Calculated properties

Crystal  Symmetry  System  Method  Result
RuNiSi₄  R-3m, No. 166  -  MACE-MPA-0 (machine-learned potential)  frequency of the lowest Γ-point optical mode (negative values denote imaginary frequencies) 59.25 1/cm
orthorhombic lanthanum yttrium oxide  Pnma, No. 62  relaxed from Pna2_1  HSE06@PBE  calculated E_gap 7.11 eV